Calculated properties

* titanium molybdenum nitride TiMoN (P3m1, trigonal): GGA-PBEsol elastic stiffness coefficient c13 158.7 GPa, elastic stiffness coefficient c33 444.3 GPa, elastic stiffness coefficient c44 105.2 GPa, Drude plasma energy ħω_p averaged over directions 4.904 eV, ħω_p,ab 4.789 eV, c-axis Drude plasma frequency 5.125 eV
* lithium tin carbide Li₂Sn₂C₃ (R3m, rhombohedral), biaxial ε∥ = +1.6%, (0001) plane: PET-OMAD-S (machine-learned potential) strain energy 4.571 meV atom⁻¹, mean in-plane stress σ∥ (positive = tensile) 3.237 GPa
* low quartz (O₂Si): GGA-PBE ΔE relative to Ima2 2.49 meV atom⁻¹
* lithium niobium oxide Li₇NbO₆ (R3, rhombohedral): GGA-PBE density ρ 2.994 g/cm3, mean distance to the closest neighbouring atom 1.935 angstrom, a-axis length 5.570 angstrom, unit cell dimension c 14.70 angstrom, mean bond length between the Nb site and its 6 nearest neighbours 2.023 angstrom
* Mg4Cr2Ag3 (C2/m): GGA-PBE largest single-site spin moment (m_max) 3.770 μ_B
* titanium niobium nitride Ti₂NbN₃ (Immm, orthorhombic): PW91 average volume per atom 10.1 A^3/atom
* ordered MnS₀.₅Se₀.₅ (R3̄m, rhombohedral), collinear AFM, moments changing sign from one (0001) plane to the next: RPBE calculated Eg 0.68 eV
* SiGe (Pmm2), -1.5% biaxial strain in the (001) plane: DFT-LDA largest Ge–ligand distance in the first coordination shell 2.415 angstrom, (001) out-of-plane strain 1.205 %